Simulation summary

## CuBiSe₂ [R3m]
PET-MAD-S 1.6 (machine-learned potential) results
enthalpy of formation: -0.12 eV per atom
experimental value: CuBiSe2 (phase not stated): formation enthalpy -105.9 kJ/mol (298 K, EMF)

## GaAl2BN4 [Amm2]
PBE+D3(BJ) results
electron band mass: 0.34 m_0